| Formula | Space group | System | Functional | Ionization potential [eV] |
|---|---|---|---|---|
| Ti<sub>4</sub>O<sub>5</sub>N<sub>2</sub> | #2 | (10-2) surface | r2SCAN | 6.9 |
| KHg<sub>2</sub>F<sub>5</sub> | #14 | (010) surface | r2SCAN | 7.5 |
| Mg<sub>3</sub>GeSe<sub>4</sub> | #129 | (001) surface | r²SCAN+rVV10 | 4.2 |
| CaSnTe<sub>2</sub> | #123 | (110) surface | r²SCAN+rVV10 | 4.0 |
| CdZnBr4 | I41cd | (100) surface | r²SCAN+rVV10 | 6.9 |
| BaGeAs<sub>2</sub> | #122 | (110) surface | r2SCAN | 3.8 |
| ScSbS<sub>3</sub> | #62 | (001) surface | r²SCAN+D4 | 6.0 |
| FrNb<sub>3</sub>O<sub>8</sub> | #11 | (100) surface | r2SCAN | 6.6 |